At the r²SCAN level, an In atom (with a share of the trapped electrons; neighbours O at 2.15, 2.19 and 2.33 Å; nearest metal In at 2.87 Å; 2.96 Å from the defect) at an O vacancy holding one H (charge -1; as H on metal; the missing O was bonded to 2 In, 1 Ga and 1 Zn; nearest metals Ga at 1.7 Å, Zn at 2.6 Å, In at 2.6 Å, In at 3.0 Å and Zn at 3.4 Å) in low-density amorphous structure of InGaZnO$_{4}$ at 4.75 grams per cubic centimetre (remark: such values missed their lab check, which had only other elements; a learned potential made the glass; it may ionize in a larger cell; metals trap two of the electrons, and in HSE06 such forms are almost never as stable as charge +1; includes a lasting rearrangement of the glass; the sign means little, as η is near 1) shows a quadrupole coupling C_Q of ¹¹⁵In of 271 MHz and a field-gradient asymmetry η of 0.90. According to HSE06 on r2SCAN geometries, a Ga atom (bonded to 5 O; 3.45 Å from the defect) at interstitial H (charge -1; as a hydroxyl; nearest metals Ga at 2.4 Å, Ga at 2.5 Å, Ga at 2.9 Å, In at 3.1 Å and Ga at 3.3 Å) in amorphous In-Ga-Zn-O (In:Ga:Zn = 1:4:1) (remark: such values missed their lab check; a learned potential made the glass; metals trap two of the electrons, and in HSE06 such forms are almost never as stable as charge +1) has a quadrupole coupling C_Q of ⁷¹Ga of -20.5 MHz.